r²SCAN ΔSCF predicts that a Zn atom (neighbours O at 1.87, 1.95 and 1.96 Å; nearest metal Ga at 3.10 Å) in low-density amorphous InGaZnO₄ (5.24 g/cm³) (sample 3, generated by quenching, no defect introduced) (remark: not checked against measurements; a learned potential made the glass) has a zinc 2p core-level binding energy minus its mean value in the film without defects of 0.82 eV.